Calculations on intermetallic BaPdAgCd in No. 160 with PBEsol yield a mean atomic volume of 26 Å³ per atom.
With HSE06+D3(BJ), we obtain for AlPSe₃ in No. 12 a mean atomic volume of 24 Å³ per atom.